DFT results

| Formula | Symmetry | System | Functional | Remark | Result |
|---|---|---|---|---|---|
| reaction of adsorbed WOF₄ with adsorbed Si to form adsorbed WOF₃ and adsorbed SiF on the Si-terminated (112) surface of WSi₂ in the tetragonal structure | - | - | rev-vdW-DF2 | this method puts whole depositions too far uphill; the surface itself rearranges | reaction energy (each species adsorbed separately) -1.77 eV |
| substitutional N on the O site in amorphous In-Zn-O (In:Zn = 5:1) | - | - | DD-PBE0 | a learned potential made the glass; not checked against measurements, and a related check on crystals missed; a single hole may be bound too weakly | standard deviation over sites of the transition level (+1/0) 0.37 eV; standard deviation over sites of the transition level (0/-1) 0.42 eV; standard deviation over sites of the transition level above valence band (+1/0) 0.43 eV; standard deviation over sites of the transition level above valence band (0/-1) 0.47 eV |
| bare Si(100), with buckled dimers (p(2×2)) | - | band of the umbrella of CH3 bonded to N (mixed with the antisymmetric deformation of CH3 bonded to Si; 2 modes per cell) at the reacting site after the step SiMe3(NMe2) → SiMe3* + NMe2*, 1.2 nm² cell | r²SCAN+rVV10 | the product may have lower forms | share of the named motion in the band 71 % |
| 4H-carborundum | P6₃mc | B-on-Si substitution (BSi), hexagonal Si site, spin moment 1 μB in charge state 0 and 0 μB in charge state -1 | HISS | such values missed their lab check | emission width at 0 K (electron capture at charge 0) 0.52 eV |
| amorphous InGaZnO4 of low density (5.24 g/cm³) | - | Ga atom (bonded to 5 O; to 4 O without the defect; 3.75 Å from the defect) at interstitial H (charge -1; as a hydroxyl; nearest metals Zn at 2.6 Å, In at 2.7 Å, In at 2.7 Å, Ga at 3.0 Å and Ga at 3.3 Å) | r2SCAN meta-GGA | such values missed their lab check; a learned potential made the glass; metals trap two of the electrons, and in HSE06 such forms are almost never as stable as charge +1; includes a lasting rearrangement of the glass | quadrupole coupling C_Q of ⁷¹Ga 16.1 MHz; field-gradient asymmetry η 0.23 |
| the gas-phase reaction ZrF4 + H2O → ZrF3(OH) + HF | - | - | transition-state theory on ωB97M-V//PBE0-D3(BJ) | not checked against measurements; the saddle lies below the separated products; the barrier from the reactants' complex may be much higher | log10 of the rate per molecule in s⁻¹ under 100 Pa of the co-reactant (200 °C) 2.5; log10 of the rate per molecule in s⁻¹ under 100 Pa of the co-reactant (300 °C) 2.6; log10 of the rate per molecule in s⁻¹ under 100 Pa of the co-reactant (400 °C) 2.8 |
| amorphous HfAl2O5 | - | reaction Hf-O + H2O → Hf-OH + H-O of one molecule with one Hf-O bond, at one 2 Å bond picked as typical, with the attacked Hf bonded to 7 O, and the leaving O to 1 Al and 2 Hf at angles of 103° and 121° to the bond, in the product | r²SCAN+rVV10 | a learned potential made the glass; other bonds change too; the attacked bond doesn't fully break | distance from the attacked Hf to the leaving O 2.25 Å; distance from the attacked Hf to the molecule's O 2.07 Å; distance from the molecule's O to the transferred H 3.39 Å; distance from the leaving O to the transferred H 0.99 Å |
| CoCp2 adsorbed on bare Co(0001) | - | molecular adsorbate, areal density 1.19 nm⁻² | r²SCAN+rVV10 | partly dissociated, with a bond stretched by over 18%; at best metastable, as a reacted form is lower in r2SCAN+rVV10 | deformation energy of the surface 0.51 eV; deformation energy of the adsorbate 4.42 eV; interaction energy of the deformed adsorbate and surface -6.87 eV; nonlocal dispersion term of the adsorption energy -1.06 eV |